When the neutral Ca vacancy in orthorhombic Ca4AsNTe (space group Cmcm, orthorhombic) (Wyckoff position 4c at (0, 0.4, 0.25), Ca-rich limit) is calculated with r2SCAN+rVV10, the energy of formation is 3.3 eV.
We ran r²SCAN on the neutral Se vacancy in orthorhombic La2SiO4Se (space group Pbcm, orthorhombic) (Se-rich regime) and found that its energy of formation is 4.6 eV.
When the neutral C vacancy in monoclinic Nb2TiC2 (space group C2/c, monoclinic) (C-rich regime) is calculated with r²SCAN, the energy of formation is 2.3 eV.
We ran r²SCAN on the neutral Ru vacancy in hexagonal Ru3W (space group P-6m2, hexagonal) (Wyck. 1b, frac. coords. 0 0 0.5, Ru-rich environment) and found that its energy of formation is 2.7 eV.
When a neutral Pb vacancy in PbTi3O7 (space group P21/m) (Pb-rich) is calculated with r²SCAN, the energy of formation is 4.7 eV.
When the neutral Mg vacancy in hexagonal CrMg15 (space group P-6m2, hexagonal) (Wyck. 2h, x/a = 1/3, y/b = 2/3, z/c = 0.25, Mg-rich chemical potentials) is calculated with r²SCAN, the energy of formation is 0.8 eV.
When the neutral Ga vacancy in orthorhombic Ga9Pt2Ho3 (space group Immm, orthorhombic) (2d site (0.5, 0, 0.5), under Ga-rich conditions) is calculated with r²SCAN, the energy of formation is 0.8 eV.
When the neutral Co vacancy in hexagonal Laves phase Co2Mg (lattice site 2a (0 0 0), μ_Co at the Co-rich limit) is calculated with r²SCAN, the energy of formation is 1.3 eV.
When the neutral Y vacancy in monoclinic Y2SrF8 (space group C2/m, monoclinic) (Y-rich regime) is calculated with r²SCAN, the energy of formation is 20.1 eV.
When the neutral Pd vacancy in orthorhombic PdSr (space group Cmcm, orthorhombic) (Pd-rich regime) is calculated with r²SCAN, the energy of formation is 1.1 eV.
When the neutral O vacancy in pyrochlore V2Lu2O7 (Wyckoff site 48f, x = 0.42, y = 0.12, z = 0.12, O-rich chemical potential) is calculated with r2SCAN+U, the energy of formation is 2.6 eV.
When the neutral O vacancy in monoclinic V3Ca2O8 (space group C2/m, monoclinic) (Wyckoff 4i, x = 0.4, y = 0, z = 0.55, oxygen-rich growth) is calculated with r2SCAN+U, the energy of formation is 4.4 eV.